r2SCAN on HSE06 geometries predicts that the Ta_Hf–La_Hf center in ferroelectric orthorhombic hafnium dioxide (charge -3, spin 1/2, about C1 symmetry, nucleus: O with 4 Hf at 2.13 to 2.26 Å, 3.67 Å from the atom with the most spin) (remark: the electron may be partly the host's own) has a quadrupole coupling eQVzz/h of ¹⁷O of -1.69 MHz and a net spin on the atom (in its Voronoi cell) of 0.021 electrons. PBEsol on HSE06 geometries predicts that Sr on Zr's site next to Ta on Zr's site in monoclinic ZrO2 (P21/c) (charge -2, spin 1/2, about C1 symmetry, nucleus: O with 3 Zr at 2.07 to 2.36 Å and 1 Ta at 2.27 Å, 2.27 Å from the atom with the most spin) (remark: the sign means little, as η is near 1) has a quadrupole coupling eQVzz/h of ¹⁷O of -1.33 MHz. r2SCAN on HSE06 geometries predicts that the Li_Mg–B_Mg center in B1 magnesia (charge -1, spin 1/2, about Cs symmetry, nucleus: O with 1 B at 1.58 Å and 5 Mg at 2.08 to 2.36 Å, 1.58 Å from the atom with the most spin) has a quadrupole coupling eQVzz/h of ¹⁷O of -4.40 MHz and a net spin on the atom (in its Voronoi cell) of 0.041 electrons. r2SCAN on HSE06 geometries predicts that the Mg_Ga–In_Ga center in monoclinic gallia (charge 0, spin 1/2, on the Ga site with 6 O at a mean 2.00 Å and the Ga site with 6 O at a mean 2.00 Å, about C1 symmetry, nucleus: O with 3 Ga at 1.84 to 1.96 Å, 3.05 Å from the atom with the most spin) has a quadrupole coupling eQVzz/h of ¹⁷O of 4.31 MHz and a net spin on the atom (in its Voronoi cell) of 0.036 electrons.